{"compound": "titanium zinc boride Ti₃ZnB₄", "space_group": "Pmmm", "method": "r2SCAN", "second-order elastic constant C11 [GPa]": 513, "second-order elastic constant C12 [GPa]": 101, "second-order elastic constant C13 [GPa]": 86.3, "second-order elastic constant C22 [GPa]": 364, "second-order elastic constant C23 [GPa]": 126, "second-order elastic constant C33 [GPa]": 328}
{"compound": "Sr₃Fe₃SbSi₂O₁₄", "space_group": "P321", "method": "r2SCAN+U shifted to the HSE06 gap", "refractive index at 589 nm (E ⊥ c)": 1.83, "refractive index nc at 589 nm": 1.87}